DFT results

Calculations on a full inhibitor layer of ethanol (bound by EtOH + OH* → C2H5O* + H2O) on amorphous TiO2 with 4.1 OH per nm² (1.46 nm² cell, 4.1 molecules per nm²) with r2SCAN+rVV10 (remark: one patch of a glass that a learned potential made; sensitive to the site) yield a mean length of the O-Ti bonds to the surface of 1.95 Å, a mean Bader charge of a molecule's largest adsorbed fragment of -0.55 e and a change in the cell's dipole moment from the uninhibited surface (positive if its positive end points outward) of 1.03 e Å.